Simulation summary

[r2SCAN+rVV10//rev-vdW-DF2] SiClI on (131)-oriented C54 TiSi2 with a mixed Si/Ti terminating layer (crystal axes chosen so that a < b < c) (remark: the same calculation in rev-vdW-DF2 missed its lab check): formation energy (against HCl(g), SiH4(g), HI(g) and H2(g)) = -4.01 eV
[HISS] O_i in a-InGaZnO4, where the defect of charge 0 is a peroxide species, first O coordinated to Ga at 1.91 Å and In at 2.63 Å, second to In at 2.17 and 2.24 Å, EF at the bottom of the conduction band, with respect to 1/2 O2 (remark: a learned potential made the glass; not checked against measurements, and a related check on crystals missed; one site in one model; includes a lasting rearrangement of the glass): formation energy (charge -2) = -2.31 eV
[rev-vdW-DF2] N(CH3)2* on ScSi(010) (Sc/Si termination, cell with c < a < b) (remark: this method missed its lab check): formation energy (against CH4(g), NH3(g) and H2(g)) = 0.72 eV
[HISS] N on O's site in amorphous In-Ga-Zn oxide (In:Ga:Zn = 2:1:3), at an O site originally bonded to Ga at 1.87 Å, Zn at 1.97 Å, Zn at 2.02 Å, Zn at 2.20 Å, Fermi level at the conduction band minimum, against ½N2 and ½O2 (remark: a learned potential made the glass; not checked against measurements, and a related check on crystals missed; a single hole may be bound too weakly; one site in one model): formation energy (charge 0) = 4.98 eV
[optB88-vdW//rev-vdW-DF2] CH3C(N)N/Co(0001) adsorption system (remark: the same calculation in rev-vdW-DF2 missed its lab check): formation energy (against CH4(g), NH3(g) and H2(g)) = 2.22 eV
[optB88-vdW//rev-vdW-DF2] Hf(HCl)(NH2)Cl2/HfN(100) with mixed Hf/N termination (remark: the same calculation in rev-vdW-DF2 missed its lab check; the program warned about an electronic state): formation energy (against Hf(s), HCl(g), NH3(g) and H2(g)) = -6.63 eV
[HISS] an O vacancy near the interface of amorphous HfO2 on amorphous InGa3Zn2O8, 3.0 Å into the amorphous HfO2 from interface 2, at a site bonded to 3 Hf, Fermi level at the VBM of amorphous InGa3Zn2O8, against O2 molecules (remark: one site in one model; not converged with the cell's size; a lower structure may be missing; not checked against measurements): formation energy (charge +2) = -2.57 eV
[r2SCAN+rVV10//rev-vdW-DF2] c-[C(C(CH)(CH2))CCHC(CH3)CHCH] adsorbed on Ru(10-15) (remark: the same calculation in rev-vdW-DF2 missed its lab check): formation energy (against CH4(g) and H2(g)) = 7.88 eV
[optB88-vdW//rev-vdW-DF2] N atom adsorbed on Mo(110) at a F precoverage of 10.7 nm⁻², surface cell area 1.12 nm² (remark: the same calculation in rev-vdW-DF2 missed its lab check on clean surfaces; the layer rearranges into a higher form than its reference, and a lower one may exist; the layer has a lower arrangement that the search missed): formation energy (against NH3(g) and H2(g)) = -0.67 eV, change in adsorption energy from the clean surface (positive if weaker) = 0.34 eV
[optB88-vdW//rev-vdW-DF2] SiFCH3 on Si-terminated Mo3Si(110) (remark: the same calculation in rev-vdW-DF2 missed its lab check): formation energy (against CH4(g), SiH4(g), HF(g) and H2(g)) = -1.69 eV
[r2SCAN+rVV10//rev-vdW-DF2] Ta(CH3)2Cl on Si-terminated TaSi2(10-12) (remark: the same calculation in rev-vdW-DF2 missed its lab check; the surface itself rearranges): formation energy (against Ta(s), CH4(g), HCl(g) and H2(g)) = -0.85 eV
[RPBE//rev-vdW-DF2] Al(Me-amd)I adsorbed on Al-terminated θ-CuAl2(001), Me-amd: N,N'-dimethylacetamidinate (remark: the same calculation in rev-vdW-DF2 missed its lab check): formation energy (against Al(s), CH4(g), NH3(g), HI(g) and H2(g)) = 3.08 eV
[r2SCAN+rVV10//rev-vdW-DF2] CH2 adsorbed on Si-terminated IrSi(011) (axes b < a < c) (remark: the same calculation in rev-vdW-DF2 missed its lab check): formation energy (against CH4(g) and H2(g)) = 0.61 eV
[RPBE//rev-vdW-DF2] NH2/Ir(111) with 3.1 acac nm⁻² preadsorbed, 1.61 nm² cell, acac: acetylacetonate (remark: the same calculation in rev-vdW-DF2 missed its lab check on clean surfaces; the layer rearranges into a lower form than its reference; the layer has a lower arrangement that the search missed; the search may have missed a lower arrangement of the layer): formation energy (against NH3(g) and H2(g)) = 1.00 eV
[r2SCAN+rVV10//rev-vdW-DF2] CH3CH2CHC on Al-terminated RuAl(100) (remark: the same calculation in rev-vdW-DF2 missed its lab check): formation energy (against CH4(g) and H2(g)) = 4.58 eV
[optB86b-vdW on r2SCAN geometries] MoSi2 (I4/mmm), neutral Mo vacancy (remark: not checked against measurements; may not be converged with the cell's size): formation energy (against bulk Mo) = 3.64 eV
[r2SCAN+rVV10//rev-vdW-DF2] ring-C6 adsorbed on Al-terminated Al3Ti(110), ring-C6: a ring of bare carbon atoms (remark: the same calculation in rev-vdW-DF2 missed its lab check; the surface itself rearranges): formation energy (against CH4(g) and H2(g)) = 12.10 eV
[optB88-vdW//rev-vdW-DF2] cyclic surface species cyclo[CH2CH2CH2CH2CH] on the mixed aluminum/rhodium-terminated RhAl(110) face (remark: the same calculation in rev-vdW-DF2 missed its lab check): formation energy (against CH4(g) and H2(g)) = 3.77 eV
[HSE06] an interstitial O2 molecule in amorphous Ga-Zn oxide (Ga:Zn = 1:2), at a site beside a void where it rests at charge 0 as a triplet O2 molecule, with O bonded to no metal, and O bonded to no metal, Fermi level at the conduction band minimum, against O2 gas (remark: a learned potential made the glass; not checked against measurements, and a related check on crystals missed; without dispersion; one site in one model): formation energy (charge 0) = 0.35 eV, formation energy (charge -1) = -0.33 eV, formation energy (charge -2) = -1.15 eV
[RPBE//rev-vdW-DF2] SiF adsorbed on Si-terminated MnP-type RhSi(011) (axes b < a < c) (remark: the same calculation in rev-vdW-DF2 missed its lab check): formation energy (against HF(g), SiH4(g) and H2(g)) = -1.48 eV
[r2SCAN] nitrogen substituting for oxygen in amorphous indium gallium oxide with In:Ga = 1:5, in place of an O atom that was bonded to Ga at 1.83 and 1.85 Å and In at 2.13 Å, Fermi level at the bottom of the conduction band, with 1/2 N2 and 1/2 O2 as references (remark: a learned potential made the glass; not checked against measurements, and a related check on crystals missed; one site in one model): formation energy (charge +1) = 6.10 eV, formation energy (charge -1) = 3.81 eV
[HISS] molecular H2 trapped interstitially in an amorphous In/Ga/Zn oxide, In:Ga:Zn = 1:4:1, averaged over sites adjacent to voids, EF at the CBM, relative to H2 gas (remark: a learned potential made the glass; not checked against measurements): formation energy (charge 0, where H2 stays whole) = 0.23 eV
[rev-vdW-DF2] Al(C2H5)F adsorbed on Al/Ir-terminated IrAl(110) (remark: this method missed its lab check): formation energy (against Al(s), CH4(g), HF(g) and H2(g)) = -2.05 eV
[r2SCAN+rVV10//rev-vdW-DF2] TaNCl2 adsorbed on N-terminated ε-TaN(10-11) (remark: the same calculation in rev-vdW-DF2 missed its lab check; some starts fell apart, so it may be short-lived): formation energy (against Ta(s), HCl(g), NH3(g) and H2(g)) = -5.77 eV